DFT results

At the r2SCAN+rVV10 level, trigonal CaZn₂As₂ (0001)/hexagonal CdSe (10-10) shows a work of separation (WoS) of 0.819 J/m², a shortest film–substrate distance of 2.44 Å and an interface dipole barrier of -0.576 eV.

According to r2SCAN+rVV10, trigonal SrZn₂As₂ (0001)/rhombohedral SbI₃ (0001) has a work of separation (WoS) of 0.341 J/m², a shortest film–substrate distance of 3.01 Å and an interface dipole barrier of 0.699 eV.

According to r2SCAN+rVV10, tetragonal V₃B₂ (100)/rhombohedral InGaZnO₄ (11-20) (remark: this method failed a lab check: work of separation) has a work of separation (WoS) of 3.41 J/m².

At the r2SCAN+rVV10 level, cubic ZnTe (110)/trigonal BaZnO₂ (10-10), fit 2 shows a work of separation (WoS) of 1.02 J/m², a shortest film–substrate distance of 1.87 Å and an interface dipole barrier of 1.53 eV.